Crystal & System & Method & Remark & Result \\
\hline
indium(101)/tetragonal zirconia-type zirconia(101) interface & - & r2SCAN+rVV10 with HSE06 band edges & - & electron barrier 1.19 eV \\
Si in place of Ga at the interface of Pt(001) on GaAs(001) & 1.56×10¹⁴ per cm² & r2SCAN & a lone dopant may differ; an idealized interface; this method failed its lab check on Si and Ge & electron barrier 0.53 eV; hole barrier 0.43 eV \\
Ru2P on Si(111) & - & r2SCAN with HSE06 band edges & this method failed its lab check & electron barrier 0.40 eV; hole barrier 0.71 eV \\
amorphous Zr0.9P0.1O2.05 on 4H-SiC & - & r2SCAN with hybrid band edges & a learned potential made the glass; this method failed a lab check: barrier for electrons & electron barrier 0.452 eV \\
NbPd$_3$(101) deposited on nickel tungstate (120) & - & r2SCAN+rVV10 with HSE06 band edges & this method failed a lab check: a barrier's change between two metals on one substrate & electron barrier 0.79 eV; hole barrier 3.10 eV \\
zirconium nitride (100)–molybdenum diselenide monolayer interface & - & r2SCAN+rVV10 with HSE06 band edges & this method failed a lab check: a barrier's change between two contacts, against spectra & electron barrier 0.285 eV; hole barrier 1.521 eV \\
Zr2Ga on AlGaN2(0001) & - & r2SCAN with HSE06 band edges & this method failed its lab check & electron barrier 0.57 eV; hole barrier 3.61 eV \\
Sc$_3$Si$_5$ deposited on silicon(111) & - & r2SCAN with HSE06 band edges & - & electron barrier 0.17 eV; hole barrier 0.95 eV \\